Computed values

DFT-r2SCAN predicts that InNiCe (P-62m) has a principal EFG component V_zz at the In site of -3.21 ×10²¹ V/m², an asymmetry parameter η of the In EFG tensor of 0.57, a size of the In NMR quadrupolar coupling C_Q of 60.0 MHz and a highest nuclear quadrupole resonance frequency of indium of 9.73 MHz.
DFT-r2SCAN predicts that Zr5Ge2Si2 (Cmce) has an avg. Im ε_inter for λ from 800 to 2500 nm of 30.